compound & symmetry & system & theory & remark & result \\
\hline
Ru2Al3 & I4/mmm & interstitial O atom, a further low-energy site, O surrounded by 2 Al and 4 Ru, offset 1.54 Å from the closest undisplaced Al position & r2SCAN+rVV10 on rescaled r2SCAN geometries & not checked against measurements & relative energy E_rel with respect to the site most favoured by r2SCAN (O with 3 Al and 1 Ru neighbours, no zero-point correction) 0.08 eV \\
Al3Sc & Pm-3m & interstitial F atom, another low-energy configuration, F with 2 neighboring Al, 1.48 Å from the closest Al site of the perfect crystal & RPBE on rescaled r2SCAN geometries & not checked against measurements & relative energy E_rel with respect to the site most favoured by r2SCAN (F with 3 Al and 1 Sc neighbours, no zero-point correction) 0.12 eV \\
Ni & Fm-3m & interstitial H atom, ferromagnetic, another low-energy site, H coordinated by 4 Ni, 1.54 Å from the nearest ideal Ni lattice site & r2SCAN on rescaled RPBE geometries & not checked against measurements; this functional tends to overestimate metals' moments & relative energy (above RPBE's most stable site, which has H next to 6 Ni; without zero-point energy) 0.22 eV \\
NiAl & Pm-3m & interstitial P, another low site, P next to 4 Ni and 2 Al, 1.41 Å from the nearest ideal Ni site & PBEsol on rescaled r2SCAN geometries & not checked against measurements & relative energy E_rel with respect to the site most favoured by r2SCAN (P with 4 Ni and 4 Al neighbours, no zero-point correction) -0.02 eV \\